Q: What does HSE give for AlNiMoTa [F-43m, no. 216] (+0.75% uniaxial strain along [001])?
A: The theoretical bandgap is 0.00 eV.